Within r2SCAN molecular dynamics, the recoil ejection of In from the surface of bare InAs(110) (kick along the outward normal to the In atom, which has 3 In-As bonds to the surface and lies 0.72 Å below the highest atom, 1.57 nm² cell at 0 K, one trajectory after a recoil of 6.49 eV) is found to have an upward displacement of the In atom at 16.28 fs of 0.53 Å, an upward displacement of the In atom at 33.99 fs of 1.06 Å, an upward displacement of the In atom at 50.29 fs of 1.51 Å, an upward displacement of the In atom at 71.73 fs of 2.04 Å, an upward displacement of the In atom at 94.18 fs of 2.58 Å and an upward displacement of the In atom at 113.84 fs of 3.03 Å.